NbTi<sub>5</sub>Si<sub>6</sub> (Immm, No. 71), point defect Ge<sub>Si</sub> (site 1 of 3), 1/12 substitution by DFT-PBEsol -> electronic DOS in a window of about ±0.4 eV centered on the Fermi energy 0.599 states/eV per atom
BaSrRu<sub>2</sub>Te<sub>2</sub>O<sub>12</sub> (C2, No. 5) by DFT-r2SCAN -> E<sub>form</sub> -1.7 eV/atom
ordered Hg<sub>0.4</sub>Zn<sub>0.6</sub>S (Imm2, No. 44), (100) face, 7.8 Å thick film by DFT-HSE06 -> mean nearest-neighbour distance 2.332 angstrom, film thickness (nucleus to nucleus) 6.502 angstrom, minimum interatomic distance 2.274 angstrom
G-phase Ti<sub>6</sub>Ni<sub>7</sub>Al<sub>16</sub>, point defect Co<sub>Ni</sub> (site 1 of 2), 1/7 substitution by OFR2 (remark: doubtful: it includes the strain energy of another functional's geometry) -> substitution energy 0.0 eV
Ba4SrGaAl5 (P-6m2), neutral Ba vacancy (16-fold site), 44-atom cell by DFT-r2SCAN -> mean radial displacement of the defect's first coordination shell (positive outward) -0.027 angstrom, maximum atomic displacement in the host lattice 0.331 angstrom
scandium thiophosphate (P-1, No. 2), atomically thin sheet, 1L by HISS -> m<sub>e</sub>* 0.97 m_0
GeSi3C3Sn (Amm2), N substituting for C (4-fold site), 1 in 12 by DFT-r2SCAN -> electronic DOS in a window of about ±0.4 eV centered on the Fermi energy 0.062 states/eV per atom
Sr<sub>2</sub>Ir<sub>4</sub>InGe<sub>3</sub> (C222, No. 21), point defect As<sub>Ge</sub> (4-fold site), 1/9 substitution by r2SCAN-L -> electronic DOS in a window of about ±0.4 eV centered on the Fermi energy 0.458 states/eV per atom